At the HSE06 level, the Ba_{Hf} defect in monoclinic HfO₂ (space group P2₁/c) (net spin 1 μB at charge -1 and 0 μB at charge -2) (remark: one charge is never the lowest (negative U)) shows a (-/2-) double acceptor level above the valence band of 1.54 eV and a (-/2-) double acceptor level below the conduction band of 4.18 eV.
At the r2SCAN with HSE06 band edges level, the Moᵢ defect in sinoite (Si₂ON₂) (remark: a lower state may be missing; less sure for a partly filled d or f shell; an unsure finite-size correction; the host's gap may be too narrow) shows a (3+/2+) triple donor level above the valence band of 0.91 eV, a (3+/2+) triple donor level below the conduction band of 5.70 eV, a (2+/+) double donor level above the valence band of 2.69 eV and a (2+/+) double donor level below the conduction band of 3.93 eV.
At the HSE06 level, the N_O defect in a-In-Ga-Zn-O with a cation ratio of In:Ga:Zn = 5:1:3 (at an O site originally bonded to Ga at 1.79 Å, Zn at 1.88 Å, In at 2.10 Å) (remark: a learned potential made the glass; not checked against measurements, and a related check on crystals missed; one site in one model) shows a (+/-) transition level above the valence band of 2.12 eV.
At the DD-RSH-CAM level, the Zr_{Si} defect in beta-Si₃N₄ (remark: less sure for a partly filled d or f shell; the carriers may be the host's own; a charge may not be stable) shows a (2-/4-) transition level above the valence band of 6.21 eV and a (2-/4-) transition level below the conduction band of 0.67 eV.
At the DD-RSH-CAM + a hydrogenic model with r2SCAN's band mass level, the Auᵢ defect in rutile SnO₂ (remark: a lower state may be missing; spin-orbit coupling matters here, and is left out; less sure for a partly filled d or f shell; the host's gap may be too wide; this method missed its lab check) shows a (+/0) donor level above the valence band of 4.12 eV and a (+/0) donor level below the conduction band of 0.03 eV.
According to r2SCAN+rVV10 + spin-orbit coupling, Pt-site Ni in free-standing 1T-PtSe₂ single layer (remark: such values missed their lab check) has a (0/-) acceptor level above the valence band of 1.22 eV, a (0/-) acceptor level below the conduction band of 0.18 eV, an ε(0/-1) − E_vac of -4.53 eV, a (-/2-) double acceptor level above the valence band of 2.07 eV, a (-/2-) double acceptor level below the conduction band of -0.68 eV and an ε(-1/-2) − E_vac of -3.68 eV.
At the r2SCAN+rVV10 + spin-orbit coupling level, Hf-site Sn in free-standing 1T-HfSe₂ single layer (remark: such values missed their lab check) shows a (0/-) acceptor level above the valence band of 0.57 eV, a (0/-) acceptor level below the conduction band of 0.21 eV, an ε(0/-1) − E_vac of -5.14 eV, a (-/2-) double acceptor level above the valence band of 0.93 eV, a (-/2-) double acceptor level below the conduction band of -0.15 eV and an ε(-1/-2) − E_vac of -4.78 eV.
At the G₀W₀@r2SCAN + r2SCAN relaxation energies level, the P_{Nb} defect in trigonal LiNbO₃ (remark: the host's gap is unsure; the carriers probably lie mostly on the host's atoms; not converged with the cell's size; not checked against measurements) shows a (4+/2+) transition level above the valence band of 1.57 eV and a (2+/0) transition level above the valence band of 1.74 eV.
At the HSE06 level, the C_{O} defect in rhombohedral BaTiO₃ (remark: the host's gap is unsure) shows a (+/2-) transition level above the valence band of 2.85 eV and a (+/2-) transition level below the conduction band of 1.44 eV.
At the r2SCAN level, the Siᵢ defect in 3C-SiC (in its lowest form at each charge) (remark: not checked against measurements) shows a (4+/3+) transition level above the valence band of 1.04 eV, a pressure dependence of the (+4/+3) level above EV, d(ET − EV)/dP of -5 meV/GPa and a pressure coefficient of the depth of the (+4/+3) charge transition level below the conduction band edge of 2 meV/GPa.
At the G₀W₀@r2SCAN + r2SCAN relaxation energies level, the Bᵢ defect in cubic CaF₂ (remark: a lower state may be missing; an unsure finite-size correction; the host's gap may be too narrow; not converged with the cell's size; not checked against measurements) shows a (3+/+) transition level above the valence band of 6.85 eV.
At the HSE06 level, W on Hf's site in HfZrO4 (space group P21) (an ordered alloy) (remark: spin-orbit coupling matters here, and is left out; less sure for a partly filled d or f shell; the host's gap may be too narrow) shows a (2+/+) double donor level above the valence band of 3.07 eV, a (2+/+) double donor level below the conduction band of 2.67 eV, a (+/0) donor level above the valence band of 3.44 eV, a (+/0) donor level below the conduction band of 2.30 eV, a (0/-) acceptor level above the valence band of 4.73 eV and a (0/-) acceptor level below the conduction band of 1.01 eV.
At the r2SCAN level, interstitial oxygen in amorphous InGaZnO₄ quenched at 3 K/ps (at a site where it rests at charge 0 as a peroxide ion, with O bonded to In at 2.19 Å, In at 2.22 Å, Zn at 2.26 Å, and O bonded to Ga at 2.10 Å, Zn at 2.11 Å) (remark: a learned potential made the glass; not checked against measurements, and a related check on crystals missed; one site in one model) shows a (0/2-) transition level above the valence band of 0.73 eV.
At the DD-PBE0 on r2SCAN geometries level, an added Tl atom in a-SiCN:H (H content 39 at.%) (mean over cells' lowest sites) (remark: not checked against measurements; the glass is a bond-switching model; this method may prefer other sites; a charge between them is left out, as it didn't stay on the guest) shows a (3+/+) transition level above the valence band of 0.69 eV.
At the r2SCAN level, the V_{Ga}–F_{O} pair in monoclinic Ga₂O₃ (in its lowest form at each charge) (remark: not checked against measurements) shows a (0/-) acceptor level above the valence band of 0.48 eV, a pressure dependence of the (0/-1) level above EV, d(ET − EV)/dP of -10 meV/GPa and a pressure coefficient of the depth of the (0/-1) charge transition level below the conduction band edge of 55 meV/GPa.
At the HSE06 level, the Pd_{Zn} defect in wurtzite ZnO (space group P6₃mc) (remark: less sure for a partly filled d or f shell; the host's gap may be too narrow) shows a (+/0) donor level above the valence band of 1.21 eV and a (+/0) donor level below the conduction band of 1.34 eV.
According to HSE06, the Y_{Al} defect in sapphire (Al₂O₃) (remark: the host's gap may be too narrow) has a (+/0) donor level above the valence band of 0.36 eV and a (+/0) donor level below the conduction band of 7.75 eV.
At the HSE06 level, an adatom of K on free-standing monolayer 1T-SnS2 (remark: depends on the cell's size; such values missed their lab check) shows a (0/-) acceptor level above the valence band of 2.75 eV, a (0/-) acceptor level below the conduction band of -0.22 eV and an ε(0/-1) − E_vac of -4.70 eV.
At the r2SCAN+rVV10 with HSE06 band edges level, the Ga_{Sb} defect in rhombohedral Sb₂Te₃ (space group R3̄m) (remark: an unsure finite-size correction; spin-orbit coupling matters here, and is left out; a charge may not be stable; this method missed its lab check) shows a (0/-) acceptor level above the valence band of 0.14 eV, a (0/-) acceptor level below the conduction band of 0.29 eV, a (-/2-) double acceptor level above the valence band of 0.19 eV and a (-/2-) double acceptor level below the conduction band of 0.24 eV.
According to HSEsol, the V_{Si}–As_{Si} pair in Si-I (in its lowest form at each charge) (remark: the spin is unsure) has a (0/-) acceptor level above the valence band of 0.70 eV, a pressure dependence of the (0/-1) level above EV, d(ET − EV)/dP of -43 meV/GPa and a pressure coefficient of the depth of the (0/-1) charge transition level below the conduction band edge of 26 meV/GPa.
According to r2SCAN, the Ti_{La} defect in hexagonal La₂O₃ (in its lowest form at each charge) (remark: not checked against measurements) has a (+/0) donor level above the valence band of 3.60 eV, a pressure dependence of the (+1/0) level above EV, d(ET − EV)/dP of -20 meV/GPa and a pressure coefficient of the depth of the (+1/0) charge transition level below the conduction band edge of 21 meV/GPa.
According to DD-RSH-CAM + a hydrogenic model with r2SCAN's band mass, the Sb_{In} defect in w-InN (remark: an unsure finite-size correction; this method missed its lab check) has a (2+/+) double donor level above the valence band of 0.66 eV, a (2+/+) double donor level below the conduction band of 0.02 eV, a (+/0) donor level above the valence band of 0.68 eV and a (+/0) donor level below the conduction band of 0.00 eV.
According to DD-RSH-CAM + a hydrogenic model with r2SCAN's band mass, Cl on O's site in bixbyite In2O3 (space group Ia-3) (remark: the host's gap may be too wide; this method missed its lab check) has a (+/0) donor level above the valence band of 3.65 eV and a (+/0) donor level below the conduction band of 0.03 eV.
According to G₀W₀@r2SCAN + r2SCAN relaxation energies, As on Zr's site in ZrO2 (space group Pca21) (remark: the host's gap may be too narrow; not converged with the cell's size; not checked against measurements) has a (+/-) transition level above the valence band of 2.53 eV.
According to r2SCAN with HSE06 band edges, the Ru_{Ta} defect in orthorhombic Ta₃N₅ (on the 8f site with 6 N neighbours at a mean 2.09 Å) (remark: less sure for a partly filled d or f shell; a charge may not be stable) has a (0/-) acceptor level above the valence band of 1.41 eV, a (0/-) acceptor level below the conduction band of 0.86 eV, a (-/2-) double acceptor level above the valence band of 1.57 eV, a (-/2-) double acceptor level below the conduction band of 0.70 eV, a (2-/3-) triple acceptor level above the valence band of 2.15 eV and a (2-/3-) triple acceptor level below the conduction band of 0.12 eV.
At the PBEsol on r2SCAN geometries level, an extra Ga atom in amorphous Si3N4 (mean over cells' lowest sites) (remark: not checked against measurements; a learned potential made the glass; the guest binds to a flaw of the glass in some cells; charge or spin leaves the guest in some cells) shows a (+/0) donor level above the valence band of 2.08 eV.
At the r2SCAN with HSE06 band edges level, the Ge_{Se} defect in zinc-blende ZnSe (remark: may be too deep; the host's gap may be too narrow) shows a (2+/+) double donor level above the valence band of 0.33 eV, a (2+/+) double donor level below the conduction band of 2.09 eV, a (+/0) donor level above the valence band of 0.64 eV and a (+/0) donor level below the conduction band of 1.78 eV.
At the r2SCAN level, an Pb atom inserted into amorphous Al₂O₃ (mean over cells' lowest sites) (remark: not checked against measurements; a learned potential made the glass; charge or spin leaves the guest in some cells) shows a (2+/0) transition level above the valence band of 2.90 eV.
According to r2SCAN+rVV10 + spin-orbit coupling, antimony substituting for tin in a free-standing black-phosphorus-like puckered SnS monolayer (remark: an unsure charge correction; such values missed their lab check) has a (-/2-) double acceptor level above the valence band of 2.29 eV, a (-/2-) double acceptor level below the conduction band of -0.50 eV and an ε(-1/-2) − E_vac of -2.67 eV.
According to HSE06, Al_Ga defect in a free-standing GaS monolayer (remark: such values missed their lab check) has a (0/-) acceptor level above the valence band of 3.56 eV, a (0/-) acceptor level below the conduction band of -0.32 eV and an ε(0/-1) − E_vac of -3.22 eV.
At the r2SCAN+rVV10 with HSE06 band edges level, the Cᵢ defect in zinc-blende ZnTe (remark: a lower state may be missing; spin-orbit coupling matters here, and is left out) shows a (+/0) donor level above the valence band of 0.61 eV, a (+/0) donor level below the conduction band of 1.72 eV, a (0/-) acceptor level above the valence band of 1.22 eV, a (0/-) acceptor level below the conduction band of 1.10 eV, a (-/2-) double acceptor level above the valence band of 2.01 eV and a (-/2-) double acceptor level below the conduction band of 0.31 eV.
At the r2SCAN+rVV10 level, Se-site Nb in free-standing 2H-WSe₂ single layer (remark: such values missed their lab check) shows a (+/0) donor level above the valence band of 0.64 eV, a (+/0) donor level below the conduction band of 1.06 eV, an ε(+1/0) − E_vac of -4.70 eV, a (0/-) acceptor level above the valence band of 1.81 eV, a (0/-) acceptor level below the conduction band of -0.11 eV and an ε(0/-1) − E_vac of -3.53 eV.